Relaxed structures from a DFT study of Sr on Hf's site next to a vacancy of O in HfZrO4 (Pc); polar orthorhombic phase, Hf and Zr in alternate (001) planes, on the O site with 2 Hf and 1 Zr at a mean 2.11 Å

They can include metastable forms, forms that only their symmetry keeps from distorting, and reference structures, such as a clean host or a free molecule. Many lattices were held, and may come from another functional. Learned potentials proposed many of the starting structures, and made any amorphous part.

A supercell with the defect (23 Hf, 95 O, 1 Sr and 24 Zr atoms, charge -1, net moment 1 μB), relaxed in HSE06:
143
Lattice="-5.2731 -10.1022 5.0861 -5.25 5.0511 -10.1482 5.2808 -5.0511 -10.1641" pbc="T T T"
Zr -0.129 -1.171 -17.772
O -1.39 -4.865 -16.494
O -1.377 0.202 -16.453
O -0.704 -2.194 -15.939
Hf -2.407 -6.222 -15.226
Hf 0.203 -3.872 -15.236
Hf -2.422 -1.172 -15.218
O -3.823 -5.239 -13.966
O -1.174 -4.846 -13.957
O -3.806 -0.174 -13.962
O -1.179 0.186 -13.95
O -1.892 -7.235 -13.442
O -4.549 -2.879 -13.422
O 0.714 -2.868 -13.43
O -1.923 -2.17 -13.41
O -4.477 -7.865 -13.104
Zr -2.791 -8.922 -12.661
Zr -0.147 -6.237 -12.696
Zr -2.77 -3.871 -12.684
Zr 2.486 -3.878 -12.719
Zr -0.145 -1.178 -12.692
Zr -2.778 1.198 -12.662
Zr -5.418 -6.211 -12.639
O 3.739 -5.006 -11.513
O -4.032 -10.298 -11.36
O -1.389 -9.923 -11.41
O -4.03 -5.227 -11.388
O 1.183 -5.199 -11.421
O -1.417 -4.87 -11.409
O -4.034 -0.189 -11.405
O -1.407 0.179 -11.403
O -0.707 -7.236 -10.872
O -3.335 -2.854 -10.869
O 2.027 -2.847 -10.884
O -5.968 -2.208 -10.891
O -0.684 -2.196 -10.875
O -5.979 -7.219 -10.82
O -3.321 2.158 -10.821
O -3.289 -7.953 -10.727
Hf 0.195 -8.918 -10.183
Hf 0.187 -3.88 -10.152
Hf -2.453 -11.269 -10.144
Hf -5.071 -8.912 -10.134
Hf -2.442 -6.229 -10.13
Hf 2.809 -6.248 -10.144
Hf -5.074 -3.87 -10.129
Hf -2.438 -1.177 -10.146
Hf -5.069 1.178 -10.128
O -3.828 -10.29 -8.851
O -1.211 -9.874 -8.91
O 1.392 -5.252 -8.899
O -3.822 -5.232 -8.877
O -6.45 -4.878 -8.882
O -1.187 -4.859 -8.891
O -3.812 -0.197 -8.882
O -6.445 0.157 -8.886
O -1.186 0.173 -8.89
O 3.928 -4.99 -8.8
O 0.702 -7.931 -8.363
O 3.353 -7.313 -8.368
O 0.759 -2.848 -8.384
O -7.15 -2.198 -8.387
O -1.905 -2.19 -8.356
O -1.91 -12.265 -8.33
O -4.57 -7.931 -8.295
O -7.199 -7.221 -8.323
O -1.93 -7.2 -8.303
O -4.537 -2.876 -8.343
O -4.561 2.157 -8.316
Zr -0.137 -11.229 -7.704
Zr -2.796 -8.906 -7.604
Zr 2.482 -8.925 -7.609
Zr -5.422 -6.222 -7.594
Zr -0.145 -6.243 -7.612
Zr -8.057 -3.866 -7.584
Zr -2.771 -3.872 -7.602
Zr 2.497 -3.902 -7.639
Zr -5.406 -1.192 -7.601
Zr -0.15 -1.187 -7.608
Zr -2.782 1.188 -7.61
O -9.185 -5.346 -6.396
O -4.076 -10.262 -6.308
O 1.181 -10.267 -6.345
O -1.433 -10.015 -6.347
O -4.018 -5.244 -6.328
O 1.241 -5.234 -6.339
O -1.386 -4.875 -6.334
O -6.627 -4.827 -6.319
O -4.032 -0.176 -6.333
O -1.403 0.178 -6.342
O -8.513 -2.733 -5.92
O -3.341 -7.923 -5.766
O 1.914 -7.904 -5.791
O -0.722 -7.276 -5.803
O -5.993 -7.227 -5.789
O -3.331 -2.865 -5.801
O 1.924 -2.843 -5.823
O -5.916 -2.16 -5.769
O -0.709 -2.203 -5.817
O -3.339 2.189 -5.773
Sr 0.018 -13.785 -5.08
Hf -5.117 -8.888 -5.059
Hf 0.183 -8.934 -5.064
Hf -7.754 -6.181 -5.062
Hf -2.442 -6.225 -5.073
Hf -5.077 -3.873 -5.065
Hf 0.202 -3.865 -5.07
Hf -2.442 -1.182 -5.071
Hf -2.549 -11.203 -5.042
O -3.849 -10.264 -3.788
O -1.235 -9.901 -3.819
O -3.82 -5.228 -3.817
O -6.458 -4.873 -3.808
O -1.18 -4.882 -3.825
O -3.836 -0.198 -3.817
O -1.202 0.184 -3.832
O -9.067 -5.282 -3.714
O -1.84 -12.342 -3.405
O -4.564 -7.914 -3.261
O -1.931 -7.214 -3.264
O -4.556 -2.878 -3.257
O 0.709 -2.868 -3.272
O -1.914 -2.208 -3.311
O -7.18 -7.248 -3.25
Zr -2.795 -8.886 -2.513
Zr -5.436 -6.227 -2.524
Zr -0.144 -6.231 -2.538
Zr -2.778 -3.867 -2.543
Zr -0.145 -1.163 -2.505
O -4.053 -10.275 -1.266
O -4.043 -5.235 -1.264
O -1.407 -4.872 -1.265
O -1.432 -9.913 -1.247
O -3.362 -7.898 -0.715
O -5.992 -7.232 -0.691
O -3.365 -2.859 -0.739
O -0.715 -2.214 -0.708
Hf -2.471 -11.272 0.025
Hf -5.097 -8.926 0.01
Hf -2.433 -6.23 0.001
O -3.855 -10.259 1.233
O -3.83 -5.23 1.248
O -4.597 -7.928 1.825
